| Compound | Space group | Method | Lowest optical phonon frequency at Γ (imaginary shown as negative) [cm-1] |
|---|---|---|---|
| Sc₂Ge₂S₅ | P3̄m1 | DFT (LDA) | 35.76 |